Simulation summary

When SiH(CH$_3$)$_2$* → SiHCH$_3$* + CH$_3$* on Mo(110) is calculated with r2SCAN+rVV10//rev-vdW-DF2 (remark: not checked against measurements), the reaction energy with each species adsorbed separately is -0.72 eV. We ran rev-vdW-DF2 on the reaction Ru(EtCp)(dmpd)* + O* → Ru(cyclo[C(CHCH3)CHCHCHCH])(dmpd)* + OH* on Ru(0001) (dmpd: 2,4-dimethylpentadienyl) (remark: this method puts whole depositions too far uphill; an adsorbed state has a lower form, perhaps behind a barrier) and found that its reaction energy with each species adsorbed separately is -2.05 eV. We ran r2SCAN+rVV10 on the etch step (*O)Si(OH)3 + H2O(g) + NH3(g) → *OH + NH3(g) + Si(OH)4(g) (H2O breaking the last Si-O back bond, with NH3 as the proton's relay; once the site has reacted with 1 H2O) on α-quartz SiO2(0001) with 9.7 geminal silanols per nm² (1.44 nm² cell) (remark: not checked against measurements; other bonds change too) and found that its E(separated products) − E(separated reactants) is 0.90 eV, its final-state energy relative to the separated reactants (products still adsorbed) is -0.79 eV and its E(both gaseous products desorbed) − E(both adsorbed) is 1.69 eV.